Computed values

trigonal PdNi₃In₆ (No. 156), neutral Cᵢ, 30-atom supercell by DFT (r2SCAN) → average DOS within approximately ±0.4 eV of the Fermi level 0.311 states/eV per atom
triclinic Hg₂OCl (No. 2), In_Hg (2-fold site), 1 out of 16 by DFT (LDA) (remark: doubtful: it includes the strain energy of another functional's geometry) → substitution energy E_sub -0.76 eV
Mo2As3P (P1) by DFT (LDA) (remark: doubtful: it includes the strain energy of another functional's geometry) → energy of mixing ΔE_mix (reference states: MoP₂ and MoAs₂, both in space group Cmc21) 21.17 meV per atom
tetragonal BaMgPtGe₂ (No. 119) by DFT (r2SCAN) → volume 22.2 Å³ per atom
Mg2SiO4 (Fd-3m), Ir substituting for Mg, 1 in 8 by vdW-DF2 → net μ_spin per cell 1 μB, largest single-site spin moment (m_max) 0.708 μB
Ni₂Zn₂Ge, (10-10)-oriented slab, ca. 14 Å thick, in the ordered crystal's own setting, outermost Ni sites occupied by Pt by hybrid DFT (HSE06) → average DOS within approximately ±0.2 eV of the Fermi level 0.310 states/eV per atom
V₂CGe MAX phase(11-20) surface, thickness t = 4.5 Å by r2SCAN+D3(BJ)-ATM → average DOS within approximately ±0.2 eV of the Fermi level 0.560 states/eV per atom
tetragonal CaMn₄Al₈ (No. 139), Ni_Mn, Ni doping level: 25% by hybrid DFT (HSE06) → average DOS within approximately ±0.4 eV of the Fermi level 0.327 states/eV per atom, DOS spin polarization near EF -33.63 %, net μ_spin per cell 11.12 μB, largest single-site spin moment (m_max) 3.911 μB
rhombohedral NiHgF₆ (No. 148), Cd_Hg, 1 out of 4 by DFT (PBEsol) → substitution energy E_sub -2.23 eV
monoclinic In₄N₃P (No. 6), neutral Pᵢ, 32-atom supercell by hybrid DFT (HSE06) (remark: doubtful) → calculated largest energy gap near the Fermi level 0.595 eV
rhombohedral BaSr₂Lu₄O₉ (No. 155) by DFT (r2SCAN) → heat of formation -3.52 eV per atom
Sn3PbSe2Te2 (Fmm2) by DFT (r2SCAN) → energy of mixing ΔE_mix (reference states: Pb₂SeTe and Sn₂SeTe, both in space group Pmm2) 4.147 meV per atom
IrCu2In3 (C2/m) by DFT (r2SCAN) → unit-cell edge length a 7.893 Å, unit cell dimension b 4.558 Å, c-axis length 5.549 Å, density 11.04 g/cm³, average nearest-neighbor distance 2.750 Å, average distance from Ir to its 8 nearest neighbors 2.796 Å
MnFe2F8 (I-42m), (110) surface, 10.0 Å film by BEEF-vdW (remark: not the ground state) → average DOS within approximately ±0.2 eV of the Fermi level 0.414 states/eV per atom, DOS spin polarization near EF -43.07 %, largest single-site spin moment (m_max) 4.612 μB
orthorhombic TaNiP (No. 62), neutral Va_Ta, 24-atom supercell by DFT (r2SCAN) → mean outward displacement of first-shell atoms from the defect site -0.029 Å, maximum displacement of a host atom from its unrelaxed position 0.127 Å
rhombohedral CsTlO₂ (No. 166) by DFT (PBEsol) (remark: doubtful) → direction-averaged optical dielectric constant 5.686, long-wavelength refractive index n∞ averaged over polarisation directions 2.385
Ta3Co5 (Cmmm) by hybrid DFT (HSE06) → average DOS within approximately ±0.4 eV of the Fermi level 0.438 states/eV per atom
trigonal RhPd(10-10) surface (No. 164), thickness t = 9.4 Å by DFT (r2SCAN) → calculated bandgap energy 0.00 eV
rhombohedral SrAg₂Zn(11-20) surface (No. 160), thickness t = 4.5 Å by DFT (LDA) → surface formation energy 1.07 J/m²
orthorhombic TiMoAl₂(010) surface (No. 44), thickness t = 6.3 Å by hybrid DFT (HSE06) → calculated bandgap energy 0.00 eV
hcp Co (P63/mmc), (0001) surface, 6.0 Å film by hybrid DFT (HSE06) (remark: doubtful: the cells may be in different spin or electronic states, so their differences needn't come from the stated change) → net magnetic moment μ 1.93 μ_B/atom
rhombohedral CaZnPH (No. 166) by DFT (r2SCAN) → directional harmonic mean hole mass ⟨1/mh*⟩⁻¹ 0.322 m_e
monoclinic Mg₂Zn₂S₃Te (No. 8) by DFT (PBEsol) (remark: without LO-TO splitting) → highest Γ-point phonon frequency 367 cm⁻¹
Sc2InAlN4 (P4/mmm), neutral Sc vacancy, 32-atom cell by hybrid DFT (HSE06) (remark: doubtful: the moment doesn't fit the electron count, so bands are partly filled on this k-mesh) → calculated largest energy gap near the Fermi level 0.905 eV, calculated energy of the lowest unoccupied state relative to the highest occupied state 0.000 eV, net μ_spin per cell 2 μB, largest single-site spin moment (m_max) 0.636 μB